| Formula | Space group | System | Theory | Remark | Change in relaxed cleavage energy per vanadium atom (energy of segregation from the crystal to the cleaved surface, negative means embrittlement) [eV] | Relative change in relaxed work of separation with respect to the pure crystal [%] |
|---|---|---|---|---|---|---|
| Co | P63/mmc | cleavage through a sheet of V on Co sites in the (0001) plane, 4.78 V per nm² or 1 per 4 primitive cells of the plane, neutral cell, cut between atomic planes 1.98 Å apart | PBEsol | this method missed its lab check | 0.22 | 3.4 |